When ZrS2 (zirconium disulfide) (P-3m1) (-1.5% biaxial strain in the (0001) plane) is calculated with PBE+D3(BJ), the lowest optical phonon at the zone centre (negative if imaginary) is 158.1 cm⁻¹ and the mean electronic relative permittivity is 10.79. Experiment gives unstrained ZrS2 (P-3m1) an electronic permittivity of 9.23 (in the basal plane, infrared reflectivity).
When Sr4Ti2MnO10 (I4/mmm) is calculated with r2SCAN, the net magnetic moment is 0.18 μB/atom.
When sphalerite (zinc sulfide) (-0.5% uniaxial strain along [110]) is calculated with Stillinger-Weber (force field), the energy relative to the unstrained cell is 0.098 meV/atom and the uniaxial stress, positive in tension is -0.323 GPa.
We ran PBE on Zr3C (P6322) and found that its density is 6.223 g/cm³, its mean distance to the nearest neighbour is 2.303 Å, its lattice constant a is 5.740 Å, its lattice constant c is 5.343 Å and its mean distance from the C site to its 6 nearest neighbours is 2.303 Å.
We ran LDA on an isolated sheet of SnO (tin monoxide) and found that its calculated smallest direct gap is 2.934 eV.
We ran LAK on NbW (Cmmm) and found that its volume is 17.5 Å³/atom.
When L12 TaIr3 is calculated with revPBE, the bulk modulus is 315 GPa.
We ran PBEsol on LuAuSn (F-43m) and found that its density of states within about 0.2 eV of the Fermi level is 0.071 states/eV per atom, its shear modulus (Hill average) is 47.29 GPa, its Young's modulus (Hill average) is 122.4 GPa, its elastic constant C11 is 149.0 GPa, its elastic constant C12 is 73.68 GPa and its elastic constant C44 is 55.10 GPa.